Task: estimate the r2SCAN result for CuSi2N3 in #9.
Answer: shear modulus μ 127 GPa and modulus of elasticity in tension 322 GPa

Q: What does r²SCAN+rVV10 give for a Ti2SiC MAX phase(10-12) slab?
A: The surface energy is 2.67 J/m^2.

Q: What does r2SCAN give for Pt3Si7 in #229?
A: The formation energy is -0.12 eV atom⁻¹.

Q: What does r2SCAN give for BaHf8C2N8 in #10?
A: The density is 10.78 g/cc, the signed distance to the hull of all other phases (positive above) is 0 meV/atom, the cohesion energy is 7.33 eV atom⁻¹ and the total density of states (TDOS) at E_F is 0.10 per eV per atom.

Q: What does r2SCAN give for RbHf5N6 in #164?
A: The surface energy γ of the lowest-energy face in its most stable termination is 0.31 J/m^2 and the work function Φ for the most stable facet and termination is 2.52 eV.

Task: estimate the HSE06 result for Cu3Ga3Si5P8S4 in I-4.
Answer: calculated minimum vertical gap between the valence and conduction bands 1.91 eV and density 3.50 g/cc

Task: estimate the HSE06 result for Si7C7H9 in Cm.
Answer: calculated bandgap 3.46 eV

Task: estimate the r2SCAN result for Al2BiSb in Pmc21.
Answer: density 5.19 g/cc, signed distance to the hull of all other phases (positive above) 13 meV/atom and cohesion energy 3.13 eV atom⁻¹

Task: estimate the r²SCAN+rVV10 result for wurtzite zinc selenide.
Answer: density 5.32 g/cc, signed distance to the hull of all other phases (positive above) -490 meV/atom and cohesion energy 3.00 eV atom⁻¹
Experimentally, ZnSe (P63mc) has a density of 5.26 g/cm³ (wurtzite, 300 K). Experimentally, ZnSe (zincblende, F-43m) has a cohesive energy of 2.7 eV per atom.

Q: What does r2SCAN give for CoRu3Si4 in Im-3m?
A: The incompressibility is 260 GPa.

Task: estimate the r2SCAN result for NaCa2SmS4 in Cmmm.
Answer: mean atomic volume 23.3 Å³ per atom

Task: estimate the HSE06 result for InGa15N16 in I-43m.
Answer: calculated SOC-corrected band gap 2.75 eV, density 6.19 g/cc and signed distance to the hull of all other phases (positive above) 26 meV/atom

Task: estimate the r²SCAN+rVV10 result for Rb2TlPt3Ir3B7N7Te12 in #143.
Answer: density 7.41 g/cc, signed distance to the hull of all other phases (positive above) 83 meV/atom and cohesion energy 5.17 eV atom⁻¹

Task: estimate the r2SCAN result for a Ti4C2O(001) slab in #12.
Answer: surface energy 1.95 J/m^2

Q: What does HSE06 give for Mg2ZnN2 in #139?
A: The calculated bandgap is 2.50 eV.

Q: What does r²SCAN+rVV10 give for CsBa4Ge3 in #140 (remark: the magnetic order is undecided)?
A: The highest magnetic moment on any atom is 0.05 Bohr magnetons and the saturation magnetization is 0.01 T.